Computed values

| Compound | Symmetry | Case | Method | Remark | Result |
|---|---|---|---|---|---|
| cubic SrTiO3 | Pm-3m | Co on Sr's site | hybrid DFT (HSE06) | - | d_min(Co–O), q = +3 1.78 Å; off-centre displacement of the Co atom at charge +3 1.18 Å; d_min(Co–O), q = +2 1.79 Å; off-centre displacement of the Co atom at charge +2 1.17 Å; d_min(Co–O), q = 0 2.02 Å; off-centre displacement of the Co atom at charge 0 0.96 Å |
| o-HfO₂ | Pca2₁ | point defect Co(Hf) | hybrid DFT (HSE06) | - | d_min(Co–O), q = -3 2.00 Å; off-centre displacement of the Co atom at charge -3 0.74 Å |
| ordered Hf₀.₅Zr₀.₅O₂ | P2₁ | point defect Coᵢ, an ordered alloy | DD-RSH-CAM | this charge state isn't settled | d_min(Co–O), q = -2 1.99 Å; d_min(Co–O), q = -3 1.98 Å |
| hexagonal La₂O₃ | - | point defect Co(La) | hybrid DFT (HSE06) | - | d_min(Co–O), q = +4 1.77 Å; off-centre displacement of the Co atom at charge +4 1.00 Å; d_min(Co–O), q = +3 1.77 Å; off-centre displacement of the Co atom at charge +3 0.76 Å; d_min(Co–O), q = +1 1.78 Å; off-centre displacement of the Co atom at charge +1 0.83 Å |